We ran r²SCAN on AlOF [Pnma] and found that its bulk elastic modulus is 104 GPa.